revPBE predicts that HfTi2N2O (I4mm) has a mean density of states in a window of roughly ±0.2 eV centred on E_F of 0.462 states/eV per atom. PBE predicts that a (11-20) slab of Pd1 Ru1 Si4 (#166) (4.0 Å slab) has a mean density of states in a window of roughly ±0.2 eV centred on E_F of 0.291 states/eV per atom.